Simulation summary

a-InGaZnO4 model prepared by cooling at 3 K/ps, H atom (neighbours Ga at 1.63 Å (which has 3 O), In at 2.13 Å (5 O); nearest O at 2.55 and 2.68 Å) at interstitial H (charge -1; as H on metal; nearest metals Ga at 1.6 Å, In at 2.1 Å, Zn at 2.6 Å, Zn at 3.2 Å and Zn at 3.3 Å)
functional: LAK on r²SCAN geometries
remark: such values missed their lab check, which had only other elements; a learned potential made the glass; usually not the lowest form at this charge; includes a lasting rearrangement of the glass
²H NMR quadrupolar coupling parameter C_Q: 0.058 MHz
EFG asymmetry parameter η: 0.42

non-crystalline In–Ga–Zn oxide with [In]:[Ga]:[Zn] = 3:1:2, H atom (of a hydroxyl; nearest O at 0.977 and 2.04 Å; its O has In at 2.14 Å (which has 6 O), In at 2.31 Å (6 O), In at 2.46 Å (6 O)) at interstitial H (charge +1; as a hydroxyl; nearest metals In at 2.6 Å, In at 2.7 Å, In at 2.8 Å, Ga at 2.8 Å and In at 2.9 Å)
functional: HSE06 on r²SCAN geometries
remark: such values missed their lab check, which had only other elements; a learned potential made the glass
²H NMR quadrupolar coupling parameter C_Q: 0.262 MHz
EFG asymmetry parameter η: 0.02

amorphous gallium-zinc oxide (1:5 Ga:Zn), H atom (of a hydroxyl; nearest O at 0.968 and 2.34 Å; its O has Zn at 1.98 Å (which has 4 O), Zn at 2.04 Å (4 O); H at 1.86 Å) at an O vacancy holding two H (charge +2; as one H on metal and a hydroxyl; the missing O was bonded to 2 Ga and 1 Zn; nearest metals Ga at 1.4 Å, Zn at 1.9 Å, Ga at 2.3 Å, Zn at 3.6 Å and Zn at 3.6 Å)
functional: HSE06 on r²SCAN geometries
remark: such values missed their lab check, which had only other elements; a learned potential made the glass; includes a lasting rearrangement of the glass
²H NMR quadrupolar coupling parameter C_Q: 0.294 MHz
EFG asymmetry parameter η: 0.03

non-crystalline In–Ga–Zn oxide with [In]:[Ga]:[Zn] = 2:1:2, H atom (of a hydroxyl; nearest O at 0.985 and 1.74 Å; its O has In at 2.08 Å (which has 4 O), In at 2.15 Å (6 O)) at interstitial H (charge +1; as a hydroxyl; nearest metals Ga at 2.4 Å, In at 2.4 Å, In at 2.7 Å, Zn at 2.8 Å and Zn at 3.0 Å)
functional: HSE06 on r²SCAN geometries
remark: such values missed their lab check, which had only other elements; a learned potential made the glass
²H NMR quadrupolar coupling parameter C_Q: 0.233 MHz
EFG asymmetry parameter η: 0.07

non-crystalline In–Ga–Zn oxide with [In]:[Ga]:[Zn] = 4:1:1, H atom (of a hydroxyl; nearest O at 0.985 and 1.81 Å; its O has In at 2.11 Å (which has 5 O), Zn at 2.12 Å (4 O), Zn at 2.42 Å (5 O)) at interstitial H (charge -1; as a hydroxyl; nearest metals Zn at 2.3 Å, Ga at 2.5 Å, In at 2.5 Å, Zn at 2.7 Å and Ga at 2.8 Å)
functional: LAK on r²SCAN geometries
remark: such values missed their lab check, which had only other elements; a learned potential made the glass; it may ionize in a larger cell; metals trap two of the electrons, and in HSE06 such forms are almost never as stable as charge +1
²H NMR quadrupolar coupling parameter C_Q: 0.227 MHz
EFG asymmetry parameter η: 0.06

non-crystalline In–Ga–Zn oxide with [In]:[Ga]:[Zn] = 2:1:1, H atom (neighbours Zn at 1.64 Å (which has 3 O), In at 1.98 Å (6 O), In at 2.44 Å (6 O); nearest O at 2.54 and 2.61 Å) at interstitial H (charge -1; as H on metal; nearest metals Zn at 1.6 Å, In at 2.0 Å, In at 2.4 Å, Zn at 2.8 Å and Ga at 3.7 Å)
functional: r²SCAN
remark: such values missed their lab check, which had only other elements; a learned potential made the glass; usually not the lowest form at this charge; includes a lasting rearrangement of the glass
²H NMR quadrupolar coupling parameter C_Q: 0.062 MHz
EFG asymmetry parameter η: 0.40

amorphous In-Ga oxide (In:Ga = 2:1), H atom (of a hydroxyl; nearest O at 1.006 and 1.70 Å; its O has Ga at 1.97 Å (which has 4 O), In at 2.32 Å (4 O), In at 2.41 Å (6 O)) at interstitial H (charge -1; as a hydroxyl; nearest metals Ga at 2.4 Å, In at 2.4 Å, Ga at 2.4 Å, In at 2.7 Å and Ga at 2.7 Å)
functional: r²SCAN
remark: such values missed their lab check, which had only other elements; a learned potential made the glass; the structure isn't a minimum in HSE06; metals trap two of the electrons, and in HSE06 such forms are almost never as stable as charge +1
²H NMR quadrupolar coupling parameter C_Q: 0.180 MHz
EFG asymmetry parameter η: 0.07

amorphous Ga2O3, H atom (of a hydroxyl; nearest O at 0.985 and 1.79 Å; its O has Ga at 1.85 Å (which has 4 O), Ga at 2.16 Å (5 O)) at an O vacancy holding two H (charge +2; as one H on metal and a hydroxyl; the missing O was bonded to 3 Ga; nearest metals Ga at 1.8 Å, Ga at 1.8 Å, Ga at 2.6 Å, Ga at 3.1 Å and Ga at 3.5 Å)
functional: r²SCAN
remark: such values missed their lab check, which had only other elements; a learned potential made the glass
²H NMR quadrupolar coupling parameter C_Q: 0.229 MHz
EFG asymmetry parameter η: 0.11

non-crystalline In–Ga–Zn oxide with [In]:[Ga]:[Zn] = 3:2:1, H atom (neighbours In at 1.77 Å (which has 4 O), Zn at 1.99 Å (4 O); nearest O at 2.53 and 2.76 Å) at an O vacancy holding one H (charge -1; as H on metal; the missing O was bonded to 2 In and 1 Zn; nearest metals In at 2.0 Å, Zn at 2.3 Å, In at 2.5 Å, Ga at 2.8 Å and Ga at 3.4 Å)
functional: r²SCAN
remark: such values missed their lab check, which had only other elements; a learned potential made the glass; it may ionize in a larger cell; metals trap two of the electrons, and in HSE06 such forms are almost never as stable as charge +1
²H NMR quadrupolar coupling parameter C_Q: 0.065 MHz
EFG asymmetry parameter η: 0.08

amorphous indium-gallium oxide (3:1 In:Ga), H atom (of a hydroxyl; nearest O at 0.975 and 2.03 Å; its O has In at 2.22 Å (which has 6 O), In at 2.26 Å (6 O), In at 2.60 Å (7 O)) at interstitial H (charge +1; as a hydroxyl; nearest metals In at 2.6 Å, In at 2.7 Å, In at 2.8 Å, Ga at 2.9 Å and In at 3.5 Å)
functional: HSE06 on r²SCAN geometries
remark: such values missed their lab check, which had only other elements; a learned potential made the glass
²H NMR quadrupolar coupling parameter C_Q: 0.273 MHz
EFG asymmetry parameter η: 0.02

amorphous gallium-zinc oxide (5:1 Ga:Zn), H atom (of a hydroxyl; nearest O at 0.972 and 2.19 Å; its O has Ga at 1.86 Å (which has 4 O), Zn at 2.15 Å (4 O)) at interstitial H (charge -1; as a hydroxyl; nearest metals Ga at 2.3 Å, Zn at 2.8 Å, Ga at 3.0 Å, Ga at 3.1 Å and Ga at 3.1 Å)
functional: LAK on r²SCAN geometries
remark: such values missed their lab check, which had only other elements; a learned potential made the glass; metals trap two of the electrons, and in HSE06 such forms are almost never as stable as charge +1
²H NMR quadrupolar coupling parameter C_Q: 0.280 MHz
EFG asymmetry parameter η: 0.06

non-crystalline In–Ga–Zn oxide with [In]:[Ga]:[Zn] = 1:3:6, H atom (neighbours Ga at 1.73 Å (which has 3 O), Zn at 1.85 Å (3 O), Zn at 2.15 Å (3 O); nearest O at 2.68 and 2.75 Å) at an O vacancy holding two H (charge +2; as one H on metal and a hydroxyl; the missing O was bonded to 1 In, 1 Ga and 2 Zn; nearest metals Ga at 1.9 Å, Zn at 2.0 Å, Zn at 2.2 Å, In at 3.1 Å and Ga at 3.5 Å)
functional: LAK on r²SCAN geometries
remark: such values missed their lab check, which had only other elements; a learned potential made the glass; the sign means little, as η is near 1
²H NMR quadrupolar coupling parameter C_Q: 0.039 MHz
EFG asymmetry parameter η: 0.85

amorphous In-Ga-Zn oxide (In:Ga:Zn = 1:4:1), H atom (of a hydroxyl; nearest O at 1.008 and 1.58 Å; its O has Ga at 1.87 Å (which has 4 O), Ga at 2.11 Å (6 O), Ga at 2.22 Å (5 O)) at an O vacancy holding two H (charge +2; as one H on metal and a hydroxyl; the missing O was bonded to 1 In and 2 Ga; nearest metals Ga at 1.6 Å, Ga at 2.0 Å, In at 2.6 Å, Ga at 3.2 Å and Ga at 3.3 Å)
functional: LAK on r²SCAN geometries
remark: such values missed their lab check, which had only other elements; a learned potential made the glass
²H NMR quadrupolar coupling parameter C_Q: 0.169 MHz
EFG asymmetry parameter η: 0.08

amorphous indium-zinc oxide (1:1 In:Zn), H atom (of a hydroxyl; nearest O at 0.986 and 1.74 Å; its O has In at 2.16 Å (which has 6 O), In at 2.18 Å (5 O)) at interstitial H (charge -1; as a hydroxyl; nearest metals In at 2.6 Å, In at 2.6 Å, Zn at 2.7 Å, In at 2.7 Å and In at 2.9 Å)
functional: LAK on r²SCAN geometries
remark: such values missed their lab check, which had only other elements; a learned potential made the glass; it may ionize in a larger cell; metals trap two of the electrons, and in HSE06 such forms are almost never as stable as charge +1
²H NMR quadrupolar coupling parameter C_Q: 0.233 MHz
EFG asymmetry parameter η: 0.07

non-crystalline In–Ga–Zn oxide with [In]:[Ga]:[Zn] = 1:2:1, H atom (of a hydroxyl; nearest O at 0.967 and 2.31 Å; its O has In at 2.12 Å (which has 6 O), In at 2.31 Å (6 O)) at interstitial H (charge +1; as a hydroxyl; nearest metals In at 2.7 Å, Ga at 2.9 Å, In at 2.9 Å, Ga at 3.2 Å and Ga at 3.3 Å)
functional: HSE06 on r²SCAN geometries
remark: such values missed their lab check, which had only other elements; a learned potential made the glass; includes a lasting rearrangement of the glass
²H NMR quadrupolar coupling parameter C_Q: 0.300 MHz
EFG asymmetry parameter η: 0.02

amorphous gallium-zinc oxide (2:1 Ga:Zn), H atom (neighbours Ga at 1.58 Å (which has 2 O), Zn at 1.69 Å (3 O); nearest O at 2.22 and 2.42 Å) at an O vacancy holding one H (charge -1; as H on metal; the missing O was bonded to 2 Ga and 1 Zn; nearest metals Ga at 1.3 Å, Ga at 2.0 Å, Zn at 2.1 Å, Ga at 3.1 Å and Ga at 3.3 Å)
functional: HSE06 on r²SCAN geometries
remark: such values missed their lab check, which had only other elements; a learned potential made the glass; metals trap two of the electrons, and in HSE06 such forms are almost never as stable as charge +1
²H NMR quadrupolar coupling parameter C_Q: 0.093 MHz
EFG asymmetry parameter η: 0.24